DFT (PBEsol) predicts that Ti₃InC in Cmmm has an average volume per atom of 15.4 Å³/atom.

SevenNet-l3i5 (machine-learned potential) gives BaCaGe₄S₁₀ in P1 a bulk modulus B_0 of 29 GPa.

HSE06 hybrid DFT predicts that Zr₃O in R3̄c (remark: doubtful: it includes the strain energy of another functional's geometry) has a formation enthalpy of -1.48 eV per atom.

PBEsol+D3 predicts that BiSeO in I4/mmm has an electron band mass of 0.26 m₀.

evGW0@r2SCAN predicts that K₂GeBr₄ in C2/m has a theoretical electronic band gap of 4.09 eV.

DFT (PBEsol) predicts that Mn₃Pt₂ in P4/mmm (remark: not the ground state; doubtful) has an elastic constant C13 of 161.0 GPa, an elastic constant C33 of 236.2 GPa, an elastic constant C44 of 114.0 GPa, a maximum local spin moment of 3.721 Bohr magnetons, an isotropic Poisson ratio (VRH) of 0.305 and a longitudinal sound velocity v_l (polycrystalline) of 4.503 km s⁻¹.

PET-MAD-S 1.6 (machine-learned potential) gives Ba₂Mg₂SeS₃ in Pmm2 an average volume per atom of 26.3 Å³/atom.

HSE06 hybrid DFT predicts that CaMnSn in P4/nmm has a formation enthalpy of -0.54 eV per atom.